Simulation summary

| Formula | Symmetry | System | Theory | Remark | Principal ⁹⁹Tc hyperfine value (smallest in size) [MHz] | Principal ⁹⁹Tc hyperfine value (middle in size) [MHz] | Principal ⁹⁹Tc hyperfine value (largest in size) [MHz] | Core-polarization part of the isotropic ⁹⁹Tc hyperfine coupling [MHz] |
|---|---|---|---|---|---|---|---|---|
| rutile SnO2 | P42/mnm, No. 136 | substitutional Tc impurity at the Sn site, charge +1, spin 1, about C2h symmetry, nucleus: Tc with 6 O at 1.94 to 1.99 Å, part of the defect and with the most spin | HSE06 | transition-metal guests' couplings missed their lab check; the orbital term is left out, and may be large | -184 | -359 | -371 | -83.0 |